Q: What does PBEsol give for the (110) surface of CrNiN2 [I-42d] (7.6 Å film)?
A: The average nearest-neighbor distance is 1.779 Å, the vertical distance between the film's topmost and bottommost nuclei is 6.303 Å and the minimum interatomic distance is 1.658 Å.

Q: What does HSE06 give for SnCd2SiAs4(100) [I-4] (6.0 Å thick film)?
A: The average nearest-neighbor distance is 2.510 Å, the vertical distance between the film's topmost and bottommost nuclei is 5.675 Å and the minimum interatomic distance is 2.351 Å.

Q: What does PBEsol give for Sn2Zn2Y(001) [Cmcm] (6.5 Å thick film)?
A: The average nearest-neighbor distance is 2.830 Å, the vertical distance between the film's topmost and bottommost nuclei is 4.768 Å and the minimum interatomic distance is 2.547 Å.

Task: estimate the PBEsol result for Al2MnGe(001) [Cmcm] (11.8 Å thick film).
Answer: average nearest-neighbor distance 2.461 Å, vertical distance between the film's topmost and bottommost nuclei 10.36 Å and minimum interatomic distance 2.382 Å

Task: estimate the HSE06 result for the (010) surface of Rb3Li2I5 [Immm] (12.2 Å film).
Answer: average nearest-neighbor distance 3.172 Å, vertical distance between the film's topmost and bottommost nuclei 10.41 Å and minimum interatomic distance 2.751 Å

Q: What does HSE06 give for YbCs2Cl4(100) [I4/mmm] (5.3 Å thick film)?
A: The average nearest-neighbor distance is 2.917 Å, the vertical distance between the film's topmost and bottommost nuclei is 3.537 Å and the minimum interatomic distance is 2.666 Å.

Q: What does r2SCAN give for GaIr3Sc2(10-10) [P-3m1] (3.8 Å thick film)?
A: The average nearest-neighbor distance is 2.529 Å, the vertical distance between the film's topmost and bottommost nuclei is 4.407 Å and the minimum interatomic distance is 2.442 Å.

Q: What does HSE06+D3 give for a two-dimensional crystal of Al2B4N5P [R3] (layer number N = 1)?
A: The average nearest-neighbor distance is 1.555 Å, the distance between the outermost atomic planes is 3.500 Å and the lattice parameter a is 4.878 Å.